1. B on C's site with added H near the interface of SiO2 on the polar faces of 4H-SiC, 6.4 Å into the 4H-SiC from interface 1, the Si face, (0001), of 4H-SiC against SiO2: TASK (remark: one site in one model; one charge is only metastable; the same calculation in HSE06 missed its lab check) transition level above valence band of 4H-SiC (0/-1) 3.32 eV